Simulation summary

At the DFT-PBE level, InGa3Al2P2As4 (space group P1, triclinic) (43% unlike-species pairs, P1 ordering) (remark: doubtful: it includes the strain energy of another functional's geometry) shows a total energy with respect to the P1 configuration with 50% unlike-atom pairs of 4.257 meV/atom.
According to DFT-PBEsol, Hf3ZrO8 (space group P1, triclinic) (41% unlike-species pairs, P1 ordering) has a total energy with respect to the P1 configuration with 50% unlike-atom pairs of 0.044 meV/atom.